With SCAN, we obtain for PtNi3Si4 (Pm) a DOS within ~0.2 eV of EF of 0.282 states/eV per atom.